ZrY2K2S6 [C2/m, #12]
functional: r2SCAN+rVV10
minimum zirconium–sulfur bond distance d_min: 2.59 Å
minimum yttrium–sulfur bond distance d_min: 2.73 Å
minimum potassium–sulfur bond distance d_min: 3.15 Å

FeMnY2Si2 [P-4m2, #115]
functional: r2SCAN
minimum iron–silicon bond distance d_min: 2.50 Å
minimum manganese–silicon bond distance d_min: 2.50 Å
minimum yttrium–silicon bond distance d_min: 2.95 Å

NiPd3Se6 [R3]
functional: r2SCAN
minimum nickel–selenium bond distance d_min: 2.43 Å
minimum palladium–selenium bond distance d_min: 2.53 Å

Pd6In2Bi [P-62m]
functional: r2SCAN
minimum palladium–indium bond distance d_min: 2.66 Å
minimum palladium–bismuth bond distance d_min: 2.76 Å

Ag2Sr3Sb4 [C2/m, #12]
functional: r2SCAN+rVV10
minimum silver–antimony bond distance d_min: 2.80 Å
minimum strontium–antimony bond distance d_min: 3.37 Å
minimum strontium–silver bond distance d_min: 3.38 Å

V2LuK3O8 [P2_1/m, #11]
functional: r2SCAN
minimum vanadium–oxygen bond distance d_min: 1.67 Å
minimum lutetium–oxygen bond distance d_min: 2.17 Å
minimum potassium–oxygen bond distance d_min: 2.61 Å

RhZr2Te4 [C2/m]
functional: r2SCAN+rVV10
minimum rhodium–tellurium bond distance d_min: 2.72 Å
minimum zirconium–tellurium bond distance d_min: 2.88 Å

SnMgLiNa [F-43m, #216]
functional: r2SCAN
minimum lithium–tin bond distance d_min: 3.03 Å
minimum sodium–lithium bond distance d_min: 3.03 Å
minimum sodium–magnesium bond distance d_min: 3.03 Å

RuY2Ge [Amm2, #38]
functional: r2SCAN
minimum ruthenium–germanium bond distance d_min: 2.53 Å
minimum yttrium–ruthenium bond distance d_min: 2.91 Å

Ir3SnBa2O12 [C2, #5]
functional: r2SCAN
minimum iridium–oxygen bond distance d_min: 1.88 Å
minimum tin–oxygen bond distance d_min: 2.04 Å
minimum barium–oxygen bond distance d_min: 2.69 Å

Eu2CuS2O14Te2 [P-1, #2]
functional: r2SCAN+U
minimum sulfur–oxygen bond distance d_min: 1.46 Å
minimum tellurium–oxygen bond distance d_min: 1.89 Å
minimum copper–oxygen bond distance d_min: 1.94 Å
minimum europium–oxygen bond distance d_min: 2.34 Å

CuF2 [Pbcn, #60]
functional: r2SCAN
minimum copper–fluorine bond distance d_min: 1.90 Å

CrPbNaCl6 [P-31c, #163]
functional: r2SCAN+U+rVV10
minimum chromium–chlorine bond distance d_min: 2.37 Å
minimum sodium–chlorine bond distance d_min: 2.82 Å
minimum lead–chlorine bond distance d_min: 2.87 Å

InPt2Y5 [I4/mcm, #140]
functional: r2SCAN
minimum yttrium–platinum bond distance d_min: 2.92 Å
minimum yttrium–indium bond distance d_min: 3.33 Å

KTlCdGeTe4 [I222]
functional: r2SCAN+rVV10
minimum germanium–tellurium bond distance d_min: 2.62 Å
minimum cadmium–tellurium bond distance d_min: 2.86 Å
minimum thallium–tellurium bond distance d_min: 3.50 Å
minimum potassium–tellurium bond distance d_min: 3.53 Å

HgCs2Sb4S8 [P-1, #2]
functional: r2SCAN+rVV10
minimum antimony–sulfur bond distance d_min: 2.38 Å
minimum mercury–sulfur bond distance d_min: 2.46 Å
minimum cesium–sulfur bond distance d_min: 3.43 Å

C2H10AlB5N2O10 [Pc, #7]
functional: r2SCAN+rVV10
minimum nitrogen–hydrogen bond distance d_min: 1.03 Å
minimum hydrogen–carbon bond distance d_min: 1.09 Å
minimum boron–oxygen bond distance d_min: 1.35 Å
minimum aluminum–oxygen bond distance d_min: 1.72 Å

Pt9RuCr2 [P4/mmm, #123]
functional: r2SCAN
minimum chromium–platinum bond distance d_min: 2.75 Å
minimum Pt–Pt interatomic distance: 2.76 Å
minimum ruthenium–platinum bond distance d_min: 2.76 Å

Zn5Ir2Sr5 [C2/m, #12]
functional: r2SCAN
minimum iridium–zinc bond distance d_min: 2.46 Å
minimum Zn–Zn interatomic distance: 3.04 Å
minimum strontium–iridium bond distance d_min: 3.15 Å
minimum strontium–zinc bond distance d_min: 3.17 Å

AlMn5Zr2B2 [P4/mbm, #127]
functional: r2SCAN
minimum manganese–boron bond distance d_min: 2.19 Å
minimum manganese–aluminum bond distance d_min: 2.63 Å
minimum zirconium–boron bond distance d_min: 2.63 Å

Ta4Pd2N [Fd-3m]
functional: r2SCAN
minimum tantalum–nitrogen bond distance d_min: 2.20 Å
minimum tantalum–palladium bond distance d_min: 2.58 Å

Ga2Zn5Cu12 [C2/m, #12]
functional: r2SCAN
minimum copper–zinc bond distance d_min: 2.43 Å
minimum Cu–Cu interatomic distance: 2.46 Å
minimum copper–gallium bond distance d_min: 2.48 Å

InCaLi2 [Fm-3m, #225]
functional: r2SCAN
minimum lithium–calcium bond distance d_min: 3.06 Å
minimum lithium–indium bond distance d_min: 3.06 Å

AuRh2Si4 [R-3m, #166]
functional: r2SCAN
minimum rhodium–silicon bond distance d_min: 2.41 Å
minimum rhodium–gold bond distance d_min: 2.67 Å